Calculated properties

| Crystal | Case | Functional | Remark | E_seg at the most stable segregation site, relative to a substitutional site in bulk RhAl (negative if bound) [eV] |
|---|---|---|---|---|
| substitutional Ge on the Rh site at the Σ3 (111)[11̄0] symmetric tilt grain boundary of CsCl-type RhAl | one solute atom per 0.61 nm² | r2SCAN | not checked against measurements; the solute relaxes over 1 Å off that site | -2.00 |